{"formula": "surface reaction CH₂CHCHCHO_ads → CH₂CHCHCO_ads + H_ads on single-crystal Ru(0001)", "xc": "optB88-vdW//rev-vdW-DF2", "remark": "the same calculation in rev-vdW-DF2 missed its lab check", "reaction barrier measured from the adsorbed reactant [eV]": 0.29}